Simulation summary

compound & case & method & remark & base-10 logarithm of the NiAl(110)-to-HfO$_{2}$ uptake rate ratio at 150 °C & base-10 logarithm of the NiAl(110)-to-HfO$_{2}$ uptake rate ratio at 250 °C & base-10 logarithm of the NiAl(110)-to-HfO$_{2}$ uptake rate ratio at 350 °C \\
\hline
clean NiAl(110) vs. a-HfO$_{2}$ with 6.7 OH/nm² & initial uptake of tetrakis(dimethylamido)hafnium with no inhibitor, P$_{prec}$ = 10 Pa & transition-state theory on r2SCAN+rVV10 (no better than guessing on published processes) & this method missed its lab check on sticking probabilities; first steps on ideal surfaces, not a film's selectivity; one patch of a glass that a learned potential made; this approach missed its lab check on selectivity; uptake on NiAl(110) may be too high & 0.0 & 0.0 & 0.0 \\